DFT results

We ran DFT (LDA) on the B2 HfRu(110) surface (6.8 Å thick film) and found that its E_vac − EF is 4.7 eV.